Mn₆PtNi₅ (P2/m) was studied in PET-OMat-S (machine-learned potential), where its wavenumber of the lowest-lying optical phonon at the Brillouin zone centre (negative if imaginary) equals 78.28 cm-1.
Within DFT-PBE, Cu₂InAlO₄ (P2/m) is found to have a wavenumber of the lowest-lying optical phonon at the Brillouin zone centre (negative if imaginary) of 58.14 cm-1.